First-principles data

Formula & Space group & System & Theory & Remark & Density of states within about 0.4 eV of the Fermi level [states/eV per atom] \\
\hline
monoclinic In2GaPSb2 & C2/m & - & PBE & - & 0.350 \\
monoclinic LiZn2O3 & C2/c & [010] axis strained uniaxially by -0.8% & r2SCAN & doubtful & 0.563 \\